Computed values

interstitial O in loosely packed, low-density amorphous InGaZnO4 (5.53 g/cm³), peroxide dumbbell when relaxed at charge 0, O–Zn 1.96 Å and O–In 2.13 Å at one end, O–In 2.18/2.24/2.33 Å at the other; HISS (remark: a learned potential made the glass; not checked against measurements, and a related check on crystals missed; a single hole may be bound too weakly; one site in one model; includes a lasting rearrangement of the glass); (−/0) defect level below the bottom of the conduction band: -0.06 eV; (2−/−) defect level below the bottom of the conduction band: 2.00 eV; acceptor ionization energy (−/0): 3.50 eV; (2−/−) defect level above the top of the valence band: 1.45 eV